{"compound": "amorphous phase of Hf2Si2O5N2", "system": "reaction Si-N + HF → Si-F + H-N of one molecule with one Si-N bond, at one 1.68 Å bond picked as typical, with the attacked Si bonded to 3 O and 1 N, and the leaving N to 2 Si and 1 Hf at angles of 117° and 121° to the bond", "method": "rev-vdW-DF2 on r2SCAN+rVV10 geometries", "remark": "the same calculation in r2SCAN+rVV10 missed its lab check on reaction energies; a learned potential made the glass; other bonds change too; the search is unsure in glasses with a metal; the molecule splits at another bond first", "energy of the product minus that of the free molecule plus the empty glass [eV]": -0.36}
{"compound": "gas-phase reaction HF + cyclo[OSiH2OSiH2OSiH2] → HOSiH2OSiH2OSiH2F", "system": "second reactant: a molecular model of a siloxane ring of three Si; surface modeled: silica", "method": "ωB97X-D3(BJ)", "d(H–F) of the broken bond in the product [Å]": 2.06, "residual H···F Mayer bond order in the product after cleavage of that bond": 0.03, "new H–O bond length in the product [Å]": 0.97, "Mayer bond order between the newly bonded H and O atoms in the product": 0.92, "new Si–F bond length in the product [Å]": 1.61, "Mayer bond order between the newly bonded Si and F atoms in the product": 1.02}
{"compound": "clean (0001) surface of ruthenium", "system": "Si atom (bonded to 3 Ru of the surface) of reacted SiI4 (split into Si (on Ru) and 4 × I (on Ru)), coverage 0.99 per nm²", "method": "PBEsol ΔSCF on r2SCAN+rVV10 geometries", "remark": "not checked against measurements; other products may be lower", "ΔBE(Si 2p3/2) vs. Si bonded to 4 I in gas-phase SiI4, after adding the work function Φ of the adsorbate-free surface [eV]": -4.77}
{"compound": "metathesis reaction AlF3 + SiH2I2 → AlF2I + SiH2FI in the gas phase", "method": "transition-state theory with Eckart tunneling on r2SCAN-D4//ωB97X-D3(BJ)", "remark": "not checked against measurements; overstated, as the saddle lies below the reactants", "decadic logarithm of the reaction rate constant in cm³ per molecule per second at 100 °C in the high-pressure limit": -13.2, "decadic logarithm of the reaction rate constant in cm³ per molecule per second at 200 °C in the high-pressure limit": -13.5, "decadic logarithm of the reaction rate constant in cm³ per molecule per second at 300 °C in the high-pressure limit": -13.6, "decadic logarithm of the reaction rate constant in cm³ per molecule per second at 400 °C in the high-pressure limit": -13.7}